r²SCAN+rVV10//rev-vdW-DF2 run on the reaction H2* → 2 H* on Mo(321) precovered with 7.2 C per nm², 1.11 nm² cell (remark: the same calculation in rev-vdW-DF2 missed its lab check on clean surfaces' barriers; the surface itself rearranges; the clean surface's value is doubtful) finished: change in transition-state energy from the clean surface, with both energies relative to the gas = 0.01 eV
optB88-vdW//rev-vdW-DF2 run on CH3OH* dissociation to CH2OH* and H* on the PhEt-covered Ru(10-15) surface (1.8 PhEt/nm²), 1.69 nm² cell, PhEt: ethylbenzene (remark: the same calculation in rev-vdW-DF2 missed its lab check on clean surfaces' barriers; the clean surface's cell may differ in width) finished: change in transition-state energy from the clean surface, with both energies relative to the gas = 0.41 eV
RPBE//rev-vdW-DF2 run on reaction Rh(acac)(cod)* → Rh(cyclo[CH2CH2CHCHCH2CHCHCH])(acac)* + H* on Rh(111) precovered with 2.5 CH3 per nm², 1.57 nm² cell, acac: acetylacetonate, cod: 1,5-cyclooctadiene (remark: the search may have missed a lower arrangement of the layer) finished: change in transition-state energy from the clean surface, with both energies relative to the gas = 0.03 eV